First-principles data

gas-phase reaction RhCp(CO)(PEt3) → RhCp(CO) + PEt3 | r2SCAN-D4//PBE0-D3(BJ) (remark: not checked against measurements; the program warned about an electronic state; a ground state's spin is unsure) | bond dissociation enthalpy, ΔH_298: 270.5 kJ mol⁻¹
gas-phase reaction MgCp(NMe2) → MgCp + NMe2 | PBE0-D3(BJ) (remark: not checked against measurements) | bond dissociation enthalpy, ΔH_298: 261.3 kJ mol⁻¹ | ΔS<sub>rxn</sub> at 298 K and 1 bar: 174 J/(mol K)
gas-phase reaction GeMe2(OH)2 → GeMe(OH)2 + Me | r2SCAN-D4//PBE0-D3(BJ) | bond dissociation enthalpy, ΔH_298: 306.7 kJ mol⁻¹
gas-phase reaction AlPhCl2 → AlCl2 + Ph | CCSD(T)//PBE0-D3(BJ) (remark: not checked against measurements) | bond dissociation enthalpy, ΔH_298: 394.5 kJ mol⁻¹
the gas-phase reaction Zr(OMe)3(OiPr) → Zr(OMe)3 + OiPr | ωB97M-V//PBE0-D3(BJ) (remark: not checked against measurements) | bond dissociation enthalpy, ΔH_298: 475.0 kJ mol⁻¹ | Δ<sub>r</sub>G (298 K, 1 bar): 420 kJ mol⁻¹ | Δ<sub>r</sub>G (500 K, 1 bar): 378 kJ mol⁻¹ | Δ<sub>r</sub>G (700 K, 1 bar): 336 kJ mol⁻¹
the gas-phase reaction GeF(OH)3 → GeF(OH)2 + OH | ωB97M-V//PBE0-D3(BJ) (remark: not checked against measurements) | bond dissociation enthalpy, ΔH_298: 429.1 kJ mol⁻¹ | Δ<sub>r</sub>G (298 K, 1 bar): 385 kJ mol⁻¹ | Δ<sub>r</sub>G (500 K, 1 bar): 354 kJ mol⁻¹ | Δ<sub>r</sub>G (700 K, 1 bar): 324 kJ mol⁻¹
gas-phase reaction Os(PF3)3 → Os(PF3)2 + PF3 | ωB97M(2)//PBE0-D3(BJ) (remark: this method missed its lab check; a ground state's spin is unsure) | bond dissociation enthalpy, ΔH_298: 203.7 kJ mol⁻¹
gas-phase reaction ReO3Cl → ReO3 + Cl | CCSD(T)//PBE0-D3(BJ) | bond dissociation enthalpy, ΔH_298: 397.8 kJ mol⁻¹